Simulation summary

compound  symmetry  system  functional  remark  result
wurtzite gallium(III) nitride  -  v_{N}-Fe_{Ga} associate, charge +2, spin 2, about Cs symmetry, nucleus: N with 3 Ga at 1.92 to 1.96 Å and 1 Fe at 1.93 Å, 1.93 Å from the atom with the most spin  HSE  -  Np↑ − Np↓ in the atom's PAW sphere 0.066 electrons
hcp titanium  -  vanadium substitutional  r²SCAN  the same calculation in PBEsol missed its lab check  defect relaxation volume -2.1 Å3; slope of the defect formation energy versus biaxial strain in the (001) plane (tensile positive) 18 meV/%; ∂E_form/∂ε for [100] uniaxial loading with free lateral relaxation, tensile strain positive 6 meV/%
β-silicon nitride  P6_3/m  Fe_{i}, charge -2, spin 1, about Cs symmetry, nucleus: N with 4 Si at 1.80 to 1.89 Å, 2.78 Å from the atom with the most spin  r2SCAN on HSE06 geometries  the sign means little, as η is near 1  ¹⁴N nuclear quadrupole coupling constant -1.23 MHz
gas-phase ligand exchange SiHCl3 + Al(N(CH3)2)3 → SiHCl2N(CH3)2 + Al(N(CH3)2)2Cl  -  -  transition-state theory with Eckart tunneling on PW6B95-D3(BJ)//ωB97X-D3(BJ)  not checked against measurements; overstated, as the saddle lies below the reactants  log₁₀[k∞(100 °C)/(cm³ molec⁻¹ s⁻¹)] -13.4; log₁₀[k∞(200 °C)/(cm³ molec⁻¹ s⁻¹)] -13.9; log₁₀[k∞(300 °C)/(cm³ molec⁻¹ s⁻¹)] -14.2; log₁₀[k∞(400 °C)/(cm³ molec⁻¹ s⁻¹)] -14.3
B3 aluminum arsenide  -  C_{Al}, q = -1, defect density 1×10²⁰ cm⁻³, without phonon-carrier scattering  PBEsol (partly with r2SCAN force constants) + T-matrix and Boltzmann transport  the same calculation in r2SCAN missed its lab check on dopants that give free carriers; the defect's scattering is probably a little low; from a small supercell, whose images affect the defect strongly  kL (T = 200 K) 52.8 W/(m·K); kL (T = 400 K) 30.0 W/(m·K); kL (T = 600 K) 20.5 W/(m·K)
3C-silicon carbide  -  C_{i}, 3C polytype, charge 0, spin 1, about D2d symmetry, nucleus: Si with 4 C at 1.85 to 1.89 Å, 4.37 Å from the atom with the most spin, mean of 8 alike  PBEsol on HSE06 geometries  not a gapped ground state in this method; the isotropic part lacks core polarization  A_iso(²⁹Si) -7.17 MHz; ²⁹Si anisotropic hyperfine parameter b (with A∥ = a + 2b) -0.70 MHz
otherwise clean silicon (001) surface with (2×1) terraces separated by rebonded SB steps  -  reaction CH3* + H* → CH4(g) (recombinative desorption) at the two atoms of the upper terrace's last dimer (Si-CH3 and Ge-H), lateral cell area of 4.73 nm²  r2SCAN+rVV10  the steps were kept buckled, though a level form with spins is lower in some methods  transition-state interatomic distance of the C–H bond made in the reaction 1.41 Å; TS bond length of the Si–C bond that is cleaved 2.12 Å; TS bond length of the Ge–H bond that is cleaved 2.01 Å; νi(TS), lower bound 1197 cm⁻¹
diamond cubic silicon  -  Zn_{Si}-Zn_{Si} associate, charge +1, spin 1/2, about C2h symmetry, nucleus: Si with 3 Si at 2.33 to 2.36 Å and 1 Zn at 2.41 Å, 4.05 Å from the atom with the most spin, mean of 4 alike  r2SCAN on HSE06 geometries  probably depends on the cell's size; sensitive to the k-mesh  integrated spin magnetization in the atom's Voronoi volume 0.029 electrons
H-terminated 4H-SiC(0001)  -  neutral B atom on Si's site, lateral cell area of 0.98 nm²  r2SCAN+rVV10  this method missed its lab check  segregation energy from the fifth atomic layer to the top atomic layer (negative if favourable) -0.17 eV; segregation energy, E(atomic layer 3) − E(atomic layer 5) 0.05 eV; segregation energy from the fifth atomic layer to the top atomic layer, with that site's H gone to the gas as ½ H2 (negative if favourable) -1.57 eV
CH3NH2(ads) → CH3(ads) + NH2(ads) on NiSi2(111) with Si termination  -  -  rev-vdW-DF2  not checked against measurements  reaction energy at infinite separation of the adsorbed species -0.97 eV
wurtzite Al0.67Sc0.33N with B on 8.33% of the cation sites  -  (0001) film at +1% biaxial strain, one quasi-random Al28Sc16B4N48 cell  r2SCAN+rVV10  this method missed its lab check  electromechanical coupling coefficient k_t² 19.6 %
indium(III) nitride  P6_3mc  vacancy on the N sublattice at the (10-10) inversion domain wall (IDB* model), charge state +1  r²SCAN  not checked against measurements  E_seg at the site nearest the fault plane, negative for binding -0.230 eV